{"formula": "Cu3AsS4", "sg": "P-43m", "measured": "Cu3AsS4 (enargite, Pmn21): density = 4.51 g/cm³ (natural mineral, 1.2% Fe, 0.6% Zn)", "xc": "r2SCAN", "a-axis lattice constant [Å]": 5.258, "crystal density [g/cc]": 4.498, "mean distance to the closest neighbouring atom [Å]": 2.273, "shortest S–X distance (X in the first shell) [Å]": 2.270, "first-shell S bond distance (max.) [Å]": 2.297}